Simulation summary

PBEsol run on single Ru adatom on a coherently strained Cu bilayer on a substrate of W(110) (remark: not checked against measurements; the adatom is metastable, as it's lower once it enters or rearranges the surface; it may sink or react before it hops; the adatom is partly embedded, or the surface buckles under it; functionals disagree on its spin; the added element's arrangement is assumed) finished: adatom–surface atom exchange barrier, Eex = 0.366 eV
RPBE run on lone Si ad-atom on Ti(0001) (remark: the same calculation in r2SCAN+rVV10 missed its lab check on barriers) finished: adatom–surface atom exchange barrier, Eex = 0.928 eV
PBEsol run on isolated Cu adatom on Cu(100) with 0.25 ML of Sn substituted into the surface layer (remark: not checked against measurements; the adatom is partly embedded, or the surface buckles under it; the added element's arrangement is assumed) finished: adatom–surface atom exchange barrier, Eex = 0.359 eV